First-principles data

At the PBEsol on HSE06 geometries level, Cu_Si in low quartz (SiO₂) (charge -2, spin 1/2, about C2 symmetry, nucleus: O with 1 Si at 1.55 Å and 1 Cu at 1.87 Å, 1.87 Å from the atom with the most spin, mean of 2 alike) shows an a_iso(¹⁷O) of -19.0 MHz, an anisotropic ¹⁷O hyperfine coupling constant b (A∥ = a + 2b) of -12.8 MHz, a nuclear quadrupole coupling constant of ¹⁷O of -3.02 MHz and a ∫(ρ↑ − ρ↓) dV over the atom's Voronoi cell of 0.078 electrons.